Calculated properties

non-crystalline Al₂O₃ with OH, rearranged, then with 5.4 chlorine per nm² replacing OH, recoil ejection of AlCl from the surface, kick along the outward normal to the group fragment of 1 Al and 1 Cl as a whole with ligands that it shared with its neighbours, which has 3 Al-O and 1 Cl-Al bonds to the surface and whose Al lies 3.80 Å below the highest atom, 1.11 nm² cell at 0 K, one trajectory after a recoil of 28.84 eV / r²SCAN molecular dynamics (remark: a learned potential made the glass) / kinetic energy of the fragment of 1 Al and 1 Cl along the normal (at 5.74 fs): 27.08 eV / kinetic energy of the fragment of 1 Al and 1 Cl along the normal (at 11.6 fs): 23.70 eV / kinetic energy of the fragment of 1 Al and 1 Cl along the normal (at 17.66 fs): 20.21 eV / kinetic energy of the fragment of 1 Al and 1 Cl along the normal (at 24 fs): 17.04 eV / kinetic energy of the fragment of 1 Al and 1 Cl along the normal (at 30.71 fs): 14.30 eV / kinetic energy of the fragment of 1 Al and 1 Cl along the normal (at 39.05 fs): 12.32 eV